DFT results

Formula; Symmetry; Functional; Result
ordered W0.5Mo0.5Ni; Pm, no. 6; r²SCAN; "closest Ni–Ni contact distance 2.50 Å; closest W–Ni contact distance 2.57 Å; closest Mo–Ni contact distance 2.58 Å"
Sr2CaPt7Si2; R-3m; r²SCAN; "real part of the dielectric function at 633 nm -8.0; imaginary dielectric function ε2(633 nm) 11"
Ba2HfRuO6; Fm-3m; HSE; calculated E_gap 1.0 eV
YbCoIn5; P4/mmm, no. 123; r²SCAN; "Im ε_inter at ħω = 0.5 eV 62; Im ε_inter at ħω = 0.75 eV 48; Im ε_inter at ħω = 1 eV 48; Im ε_inter at ħω = 1.25 eV 41; Im ε_inter at ħω = 1.5 eV 39; Im ε_inter at ħω = 2 eV 34"
Cs2Sc2ZrSe6; C2/m, no. 12; r²SCAN+rVV10; heat of formation -1.8 eV atom⁻¹
PdPtZn6; P4/mmm; r²SCAN; heat of formation -0.4 eV atom⁻¹
TaMnPt6; P4/mmm, no. 123; r²SCAN; heat of formation -0.7 eV atom⁻¹
MoZn13; C2/m; r²SCAN; ρ × λ (worst axis) 34.0 ×10⁻¹⁶ Ω m²